Computed values

Crystal  Symmetry  Functional  Result  lab value
Na2Au  I4/mcm  r²SCAN+rVV10  shear modulus 13 GPa; Young's modulus (Y) 33 GPa  -
Lu3AgN  Pm-3m  DFT-r2SCAN  average volume per atom 20.0 Å³/atom  -
Ni2ZnGeSi  P3m1  DFT-r2SCAN  shear modulus 65 GPa; Young's modulus (Y) 171 GPa  -
Co2VO4  P4_1  r²SCAN+U  largest local moment 2.56 μB; μ0M 0.16 T; energy of the lowest non-ferromagnetic order relative to the ferromagnetic state -33 meV per magnetic atom  Co2VO4 (spinel, Fd-3m): saturation moment per atom 0.03 μB (4 K)
Tl3Zn2F7  I4/mmm  DFT-r2SCAN  mass density 7.76 g/cm^3; energy relative to competing phases 0 meV/atom; E_coh per atom 3.53 eV per atom  -
hafnium nickel tin half-Heusler  -  DFT-r2SCAN  theoretical E_gap 0.50 eV  band gap 0.22 eV (half-Heusler, approximate, undoped)
NdRu2P2  I4/mmm  DFT-r2SCAN  E_form -1.12 eV per atom  -
FeThBr6  C2/c  r²SCAN+U  E_form -1.53 eV per atom  -
SrYbSi2P4  C2  r²SCAN+rVV10  magnetic moment 0.00 μB/atom  -
Li2ZnO2  Pna2_1  DFT-r2SCAN  magnetic moment 0.00 μB/atom  -
TlBi2O4Br  Pba2  DFT-HSE06  theoretical smallest direct gap 1.20 eV  -
Li2AgF6  P42/mnm  DFT-HSE06  HSE06 band gap 2.11 eV  -